Simulation summary

[harmonic transition-state theory on optB88-vdW//rev-vdW-DF2] elementary step CH₃N(CH₂)CH₃* + * → CH₃N(CH₂)CH₂* + H* on Ni(111) (remark: the same calculation in rev-vdW-DF2 missed its lab check on barriers): decadic logarithm of the forward rate coefficient in s⁻¹ at 200 °C = 4.4, decadic logarithm of the forward rate coefficient in s⁻¹ at 300 °C = 5.8, decadic logarithm of the forward rate coefficient in s⁻¹ at 400 °C = 6.8, log10 of the backward rate constant in site⁻¹ s⁻¹ at 300 °C and unit coverages = 5.5
[harmonic transition-state theory on rev-vdW-DF2] the reaction Cu(hfac)2* → Cu(hfac)* + hfac* on Al-terminated θ-CuAl2(001) precovered with 0.5 hfac per nm², 1.83 nm² cell, hfac: hexafluoroacetylacetonate (remark: this method missed its lab check on clean surfaces' barriers; an adsorbed state may be short-lived; it may split as it lands; the surface itself rearranges; no saddle was found on the path; may be too fast, as any rise to the separated fragments isn't counted): decadic logarithm of the forward rate coefficient in s⁻¹ at 200 °C = 13.0, decadic logarithm of the forward rate coefficient in s⁻¹ at 300 °C = 13.1, decadic logarithm of the forward rate coefficient in s⁻¹ at 400 °C = 13.1
[harmonic transition-state theory on optB88-vdW//rev-vdW-DF2] the reaction Al(N(CH3)2)(CH3)2* → Al(N(CH3)2)(CH3)* + CH3* on Mo(111) (remark: the same calculation in rev-vdW-DF2 missed its lab check on barriers; the saddle has no imaginary mode on a rigid slab): decadic logarithm of the forward rate coefficient in s⁻¹ at 200 °C = 7.4, decadic logarithm of the forward rate coefficient in s⁻¹ at 300 °C = 8.3, decadic logarithm of the forward rate coefficient in s⁻¹ at 400 °C = 8.9, log10 of the backward rate constant in site⁻¹ s⁻¹ at 300 °C and unit coverages = 8.5, log10 of the reaction probability per gas-surface collision at 300 °C = 0.0
[harmonic transition-state theory on RPBE//rev-vdW-DF2] reaction Ir(EtCp)* + O* → Ir* + cyclo[C(CH2CH3)(O)CHCHCHCH]* on Ir(111) (remark: the saddle is only one stage's, and another may be higher; the barrier may be too low, as DFT didn't follow the whole path; DFT didn't follow the whole path): log10 of the forward reaction rate per site in s⁻¹ at unit coverages and 200 °C = -18.6, log10 of the forward reaction rate per site in s⁻¹ at unit coverages and 300 °C = -13.4, log10 of the forward reaction rate per site in s⁻¹ at unit coverages and 400 °C = -9.8, log10 of the backward rate constant in site⁻¹ s⁻¹ at 300 °C and unit coverages = 2.9
[harmonic transition-state theory on RPBE//rev-vdW-DF2] the reaction CO2* → CO* + O* on Ni/Si-terminated NiSi(111): decadic logarithm of the forward rate coefficient in s⁻¹ at 200 °C = 7.9, decadic logarithm of the forward rate coefficient in s⁻¹ at 300 °C = 8.9, decadic logarithm of the forward rate coefficient in s⁻¹ at 400 °C = 9.6, log10 of the backward rate constant in site⁻¹ s⁻¹ at 300 °C and unit coverages = 3.2, log10 of the reaction probability per gas-surface collision at 300 °C = -4.8
[harmonic transition-state theory on rev-vdW-DF2] the reaction CH3CH2CH2CH2* → CH3CH2CHCH2* + H* on Rh(211) (remark: this method missed its lab check on barriers): decadic logarithm of the forward rate coefficient in s⁻¹ at 200 °C = 12.9, decadic logarithm of the forward rate coefficient in s⁻¹ at 300 °C = 12.8, decadic logarithm of the forward rate coefficient in s⁻¹ at 400 °C = 12.8, log10 of the backward rate constant in site⁻¹ s⁻¹ at 300 °C and unit coverages = 7.6
[harmonic transition-state theory on RPBE//rev-vdW-DF2] elementary step CCHCH(O)CHCHC* + * → CCHCHC(O)CHC* + H* on Ru(101̄5): decadic logarithm of the forward rate coefficient in s⁻¹ at 200 °C = 7.0, decadic logarithm of the forward rate coefficient in s⁻¹ at 300 °C = 8.2, decadic logarithm of the forward rate coefficient in s⁻¹ at 400 °C = 9.1, log10 of the backward rate constant in site⁻¹ s⁻¹ at 300 °C and unit coverages = 0.7
[harmonic transition-state theory on rev-vdW-DF2] Cl transfer to the surface (TiCl₃* → TiCl₂* + Cl*) on the Si-terminated C54-TiSi₂(111) slab with a preadsorbed Si adlayer of 13.2 atoms nm⁻², slab cell with a surface area of 1.36 nm² (remark: this method missed its lab check on clean surfaces' barriers; the search may have missed a lower arrangement of the layer): decadic logarithm of the forward rate coefficient in s⁻¹ at 200 °C = 4.3, decadic logarithm of the forward rate coefficient in s⁻¹ at 300 °C = 5.6, decadic logarithm of the forward rate coefficient in s⁻¹ at 400 °C = 6.6
[harmonic transition-state theory on r²SCAN+rVV10//rev-vdW-DF2] cleavage of iodine from surface-bound SiH₂I₂, with SiH₂I and I both staying adsorbed, on NbSi₂(101̄2) terminated by silicon (remark: the same calculation in rev-vdW-DF2 missed its lab check on barriers; an adsorbate has partly split; it probably has a faster way to split): decadic logarithm of the forward rate coefficient in s⁻¹ at 200 °C = 12.4, decadic logarithm of the forward rate coefficient in s⁻¹ at 300 °C = 12.4, decadic logarithm of the forward rate coefficient in s⁻¹ at 400 °C = 12.4
[harmonic transition-state theory on RPBE//rev-vdW-DF2] SiF* → F* + Si* on W(110): decadic logarithm of the forward rate coefficient in s⁻¹ at 200 °C = 0.7, decadic logarithm of the forward rate coefficient in s⁻¹ at 300 °C = 2.8, decadic logarithm of the forward rate coefficient in s⁻¹ at 400 °C = 4.3, log10 of the backward rate constant in site⁻¹ s⁻¹ at 300 °C and unit coverages = 7.3
[harmonic transition-state theory on optB88-vdW//rev-vdW-DF2] surface step MoO₂Cl₂* + SiH₃* → MoO₂Cl* + SiH₃Cl* on the silicon-terminated (110) face of Mo₃Si (remark: the same calculation in rev-vdW-DF2 missed its lab check on barriers): log10 of the forward reaction rate per site in s⁻¹ at unit coverages and 200 °C = 3.6, log10 of the forward reaction rate per site in s⁻¹ at unit coverages and 300 °C = 5.2, log10 of the forward reaction rate per site in s⁻¹ at unit coverages and 400 °C = 6.4, log10 of the backward rate constant in site⁻¹ s⁻¹ at 300 °C and unit coverages = 2.9
[harmonic transition-state theory on rev-vdW-DF2] CH₂N(CH₂)CHC* ⟶ CH₂N(CH)CHC* + H* at the Ni-terminated (100) facet of δ-phase Ni₂Si (lattice constants b < a < c) (remark: this method missed its lab check on barriers): decadic logarithm of the forward rate coefficient in s⁻¹ at 200 °C = 6.0, decadic logarithm of the forward rate coefficient in s⁻¹ at 300 °C = 7.2, decadic logarithm of the forward rate coefficient in s⁻¹ at 400 °C = 8.1, log10 of the backward rate constant in site⁻¹ s⁻¹ at 300 °C and unit coverages = 10.5